Computed values

| compound | symmetry | case | functional | remark | result |
|---|---|---|---|---|---|
| reaction Al(Me-amd)Cl2* → Al(Me-amd)Cl* + Cl* on Al-terminated θ-CuAl2(001) | - | Me-amd: N,N'-dimethylacetamidinate | harmonic transition-state theory on RPBE//rev-vdW-DF2 | - | 200 °C forward rate constant, log10(k/s⁻¹) 9.0; 300 °C forward rate constant, log10(k/s⁻¹) 9.7; 400 °C forward rate constant, log10(k/s⁻¹) 10.2; log₁₀(k_−1/s⁻¹), reverse step, per site with θ = 1 for each reacting adsorbate, T = 300 °C 7.1; log10 of the fraction of gas-phase collisions with the surface that lead to reaction at 300 °C -11.1 |
| amorphous TiO2 with 4.1 OH per nm², carrying the product of O-H* + Ru(EtCp)2 → O-Ru(EtCp)* + EtCpH | - | reaction Ru(EtCp)* + H2 → RuH* + EtCpH, 1.46 nm² cell, gas at 10 Pa | transition-state theory on optB88-vdW//r2SCAN+rVV10 | not checked against measurements; a lower path may exist; includes a rearrangement of the surface; one patch of a glass that a learned potential made; other bonds change too; the adsorbed molecule has a nearly broken bond; the saddle may be that of another motion; with estimated vibrations | log10 of the site-normalised net rate (s⁻¹) at 150 °C, parallel reactions not considered -42.3; log10 of the site-normalised net rate (s⁻¹) at 250 °C, parallel reactions not considered -33.7; log10 of the site-normalised net rate (s⁻¹) at 350 °C, parallel reactions not considered -27.9; log10 of the site-normalised net rate (s⁻¹) at 450 °C, parallel reactions not considered -23.7 |
| H2S adsorbed at the bare (10-10) facet of GaN | - | coverage 1.01 per nm², reacted: split into SH (on Ga) and H (on N), 1 S-H bond opened | HSE06-D3//r2SCAN+rVV10 | not checked against measurements | reactive adsorption energy E_ads vs. gas-phase adsorbate (more negative = stronger binding) -2.88 eV |
| the aqueous cleavage of the Si-O bond of Si(OH)-O at a bridgehead of the cage Si(OSiH2O)3SiH (a cluster model of SiO2) by F⁻ | - | 3 further explicit waters, etchant at 1 mol/L, associative path | ωB97M-V/SMD//B3LYP-D4 | this method missed its lab check | relative electronic energy of the pre-reactive complex (separated reactants set to zero) -55.8 kJ/mol; electronic energy of transition state 1 (silicon–fluorine bond formation) referenced to the infinitely separated reactants -32.5 kJ/mol; ΔE_elec of the intermediate (adduct) vs. separated reactants -63.9 kJ/mol; second-step (Si–O bond scission) transition-state electronic energy relative to the reactants at infinite separation -23.8 kJ/mol; electronic energy of the product complex relative to the isolated reactants -49.3 kJ/mol |
| transition state for gas-phase ligand exchange between PtCl2(CO)2 and Al(CH3)3 to give Pt(CH3)Cl(CO)2 and Al(CH3)2Cl | - | reaction path with spin multiplicity 1 | ωB97X-D3(BJ) | - | breaking Pt–Cl bond length 2.45 angstrom; Mayer bond order for the Pt-Cl bond being cleaved 0.47; breaking Al–C bond length 2.08 angstrom; Mayer bond order for the Al-C bond being cleaved 0.75; incipient Pt–C bond distance 2.52 angstrom; Mayer bond order of the forming Pt-C bond 0.24 |
| Cu2O(100) with 5.6 bridging OH per nm² (a model of copper's native oxide) | - | reaction O-H* + MoOF4 → O-MoOF3* + HF, 1.43 nm² cell | optB88-vdW//r2SCAN+rVV10 | not checked against measurements | energy change of reaction from isolated reactants to adsorbed products -1.11 eV; reaction energy including product desorption, relative to the separated reactants -0.70 eV; desorption energy of the gaseous by-product 0.41 eV |
| isolated neutral K–Cu diatomic system | - | spin-polarized (unrestricted), lowest state found | scalar-relativistic MP2 | unlike r2SCAN's | Nα − Nβ at R = 0.6 Å 0.00 |
| tetragonal P42/nmc Hf0.5Zr0.5O2 with Al substituting 12.5% of the cation sites and charge-compensating vacancies on 3.12% of the O sites | - | Hf14Zr14Al4O62 SQS supercell, one configuration, matched to the polar phase's (001) plane at 0% biaxial strain, own lowest-energy orientation | r2SCAN+rVV10 | the tetragonal cell is distorted, and is tetragonal only on average | mean qB(Al) 2.58 e; mean qB(Hf) 2.73 e; mean qB(Zr) 2.69 e; mean qB(O) -1.39 e |
| Ni2Si | Pnma | P on Si's site | r2SCAN + defect scattering theory | not checked against measurements | isotropic average of the dilute-limit defect resistivity per at.% 3.95 μΩ cm per at.%; dilute-limit defect resistivity per at.% for current along a 3.75 μΩ cm per at.%; specific residual resistivity along the b axis (dilute limit) 3.54 μΩ cm per at.%; dilute-limit defect resistivity per at.% for current along c 4.57 μΩ cm per at.% |
| amorphous InGaZnO_x (In/Ga/Zn molar ratio 1/1/2) | - | Zn atom (bonded to 4 O at 1.90 to 2.23 Å), pristine structure from quench run 3 | LAK on r2SCAN geometries | such values missed their lab check; a learned potential made the glass; the sign means little, as η is near 1 | ⁶⁷Zn NMR quadrupolar coupling parameter C_Q -32.4 MHz |
| Cl⁻ production by DEA to gas-phase Se(SiH3)Cl with Se(SiH3) as the neutral fragment | - | - | PBE0-D3(BJ)//ωB97X-D3(BJ) | not checked against measurements | thermochemical reaction threshold ΔE(0 K) -0.95 eV |
| substitutional Pt atom in the top layer of Rh(110) | - | - | rev-vdW-DF2 | run without spin, though it may be magnetic | vertical position of Pt above the clean surface's outermost atoms 0.05 angstrom; Pt displacement from the ideal lattice site 0.05 angstrom; distance from the platinum atom to its nearest rhodium neighbor 2.65 angstrom; q_Bader(Pt) -0.29 e; maximum displacement of the host atoms 0.02 angstrom |
| aqueous cleavage of the In-O bond of In(OH)2(H2O)-OSn(OH)3 (a cluster model of an oxide of In, Ga, Zn or Sn, such as IGZO or ITO) by H2O2 (keeping its O-O bond) | - | pathway with the entering group first bound to the metal, at 1 M etchant with 3 more explicit waters | ωB97M-V/SMD//B3LYP-D4 | this method missed its lab check; the metal has fewer neighbors than in many solids, so may react far more easily than its film; the metal may hold too few waters; ωB97M-V's barriers on metals are below measured ones; forms with a further bridge, which can be much lower, were left out | gas-phase electronic contribution to ΔG‡ at 25 °C 44.9 kJ/mol; ΔΔG‡_solv (continuum model, 25 °C) -8.7 kJ/mol; ZPE contribution to ΔG‡ at 25 °C 1.3 kJ/mol; thermal enthalpy contribution to ΔG‡ at 25 °C -4.3 kJ/mol; activation entropy term −TΔS‡ at 25 °C 8.4 kJ/mol |
| bare W(110) surface | - | reaction SiH(NMe2)3 → SiH(NMe2)2* + NMe2* (SiH(NMe2)3 = tris(dimethylamino)silane) at a full inhibitor layer of butanethiol (bound by BuSH → C4H9* + S* + ½ H2; 2.7 per nm²), simulation cell cross-section 1.48 nm² | optB88-vdW//r2SCAN+rVV10 | not checked against measurements; an unconfirmed saddle; the inhibitors move aside, over an unknown barrier | ΔE‡ relative to the separated reactants 1.09 eV; Ea from the adsorbed state 2.18 eV; change in transition-state energy on inhibition, inhibited minus uninhibited, most favourable site on each surface 2.71 eV |
| gaseous Mo(C6H6)(CO)3 | - | name: (benzene)tricarbonylmolybdenum | ωB97X-D3(BJ) | - | Hirshfeld charge of the molybdenum atom 0.24 e; Hirshfeld charge on the benzene ligand 0.14 e; sum of the C and O Hirshfeld charges in each carbonyl ligand -0.13 e |
| Pca2_1 HfO2 (010) slab in vacuum (6 cation layers) | - | clean slab at +3% equibiaxial strain, polar axis along [001] | one-shot HSE06 on r2SCAN+rVV10 orbitals and geometries | this method missed its lab check; it may have no barrier to the lower form; only metastable; the k-mesh can miss a band edge | E_vac − E_VBM(bulk) averaged over both surfaces 8.76 eV |
| polar Pca2₁ phase of Hf0.5Zr0.5O2 with 6.25 cat.% Y and 6.25 cat.% Ta | - | (001) film, -2% biaxial strain, Hf14Zr14Y2Ta2O64 SQS cell, single domain, axis 1 = long axis, axis 3 ∥ P (fluorite reference) | LDA | not checked against measurements | stiffness coefficient C44 91 GPa; stiffness coefficient C55 103 GPa; stiffness coefficient C66 151 GPa |
| isolated neutral N–V diatomic system | - | state: lowest found, energy reference: free atoms | scalar-relativistic ωB97M-V | not checked against measurements | E_int at R = 0.1 Å 11621.3 eV; E_int at R = 0.125 Å 8129.5 eV; E_int at R = 0.15 Å 5957.9 eV; E_int at R = 0.2 Å 3454.4 eV; E_int at R = 0.25 Å 2145.3 eV; E_int at R = 0.3 Å 1413.6 eV |
| oxygen vacancy in amorphous indium–gallium–zinc oxide (In:Ga:Zn atomic ratio 2:1:1) | - | average of 4 O sites with 1 In, 1 Ga and 1 Zn as nearest neighbors | HSE06 | a learned potential made the glass; probably too shallow; leaves out levels buried in the valence band; some of its traps are shallow in r2SCAN, and may ionise in a larger cell | occupied defect-state KS energy minus CBM energy, charge 0 -1.49 eV |
| lone Cu ad-atom on Ru(10-10) | - | - | transition-state theory on PBEsol | the same calculation in r2SCAN+rVV10 missed its lab check on barriers | single-path hopping rate in the second most favourable direction at 25 °C 0.015 s⁻¹; single-path hopping rate in the second most favourable direction at 100 °C 11 s⁻¹; single-path hopping rate in the second most favourable direction at 250 °C 21000 s⁻¹; single-path hopping rate in the second most favourable direction at 400 °C 1.4e+06 s⁻¹ |
| production of SiH3O⁻ plus GaCl2 by dissociative attachment of a free electron to vapor-phase GaCl2(OSiH3) | - | - | CCSD(T)//ωB97X-D3(BJ) | not checked against measurements | thermochemical reaction threshold ΔE(0 K) 1.32 eV |
| the gas-phase dissociation AlH(OMe)2⁻ → Al(OMe)2⁻ + H | - | - | ωB97M-V//ωB97X-D3(BJ) | not checked against measurements; the ion is at best metastable | fragmentation energy at 0 K 2.05 eV |
| reaction tmeda* → CH3N(CH3)CH2CHN(CH3)CH3* + H* on Ni(111) | - | tmeda: tetramethylethylenediamine | RPBE//rev-vdW-DF2 | the reactant is unbound in this method, so this means little | activation energy (Ea) relative to the adsorbed reactant state 0.51 eV |
| the bcc Mo(110) / 7.1 C atoms per nm² / bcc Mo(110) junction | - | listed from the bottom up, close-packed rows parallel | r2SCAN + Landauer transport | this method missed its lab check on sharp joins of pure metals; an idealized interface | Sharvin-corrected specific resistance 0.826 fΩ m²; average electron reflection coefficient 48.9 %; conductance per area from the Landauer formula 0.5918 ×10¹⁵ S/m² |
| SiH2(NMe2)2 adsorbed on bare Si(100), with buckled dimers (p(2×2)) | - | 0.85 intact molecules per nm² | ωB97M-V//r2SCAN+rVV10 | the same calculation in r2SCAN+rVV10 missed its lab check; partly dissociated, with a bond stretched by over 18% | adsorption energy E_ads (negative = exothermic) -2.87 eV |
| amorphous InGaZnO4 cooled from the melt at 270 K/ps | - | In atom (bonded to 6 O; 2.65 Å from the defect) at interstitial H (charge -1; as a hydroxyl; nearest metals Zn at 2.6 Å, In at 2.7 Å, In at 2.7 Å, In at 2.7 Å and In at 2.9 Å) | HSE06 on r2SCAN geometries | such values missed their lab check, which had only other elements; a learned potential made the glass; it may ionize in a larger cell; metals trap two of the electrons, and in HSE06 such forms are almost never as stable as charge +1 | quadrupole coupling constant C_Q of ¹¹⁵In -162 MHz |
| zinc-blende indium monophosphide | F-43m | Mg interstitial defect (Mg_i), at the energy minimum of the migration path | PBEsol | the same calculation in r2SCAN missed its lab check | elastic dipole P at charge +2, Fermi level at the valence band maximum, with Pij = P δij (positive for expansion of the host) 8.3 eV |
| O-site N in amorphous In-Zn mixed oxide ([In]:[Zn] = 1:3) | - | EF at CBM, vs. ½N2 and ½O2, original O-site coordination: 1 Zn (2.02 Å) + 3 In (2.11, 2.11, 2.45 Å) | r2SCAN | a learned potential made the glass; not checked against measurements, and a related check on crystals missed; a single hole may be bound too weakly; one site in one model | formation energy of the defect in the 0 charge state 4.53 eV |
| electron-induced dipolar dissociation of gaseous RhClBr into Br⁻ and RhCl⁺ | - | - | PBE0-D3(BJ)//ωB97X-D3(BJ) | not checked against measurements | thermochemical reaction threshold ΔE(0 K) 8.37 eV |
| zinc blende AlN | - | σij = 0 for all components | r2SCAN+rVV10 | - | a-axis lattice parameter 4.365 angstrom |
| 4H-SiC(0001), with one H on each top Si atom | - | HfCl4 adsorbed, 0.98 nm² cell | ωB97M-V//r2SCAN+rVV10 | not checked against measurements; on the hexagonally stacked one of this polytype's two terraces | molecular adsorption energy, E(surface + molecule) − E(surface) − E(molecule) -0.40 eV |
| the gas-phase reaction Sb(OMe)3 → SbH(OMe)2 + HCHO | - | - | PBE0-D3(BJ) | not checked against measurements | 298 K reaction enthalpy 145.3 kJ/mol; entropy of reaction, ΔS_rxn (T = 298 K, P = 1 bar) 147 J/(mol K) |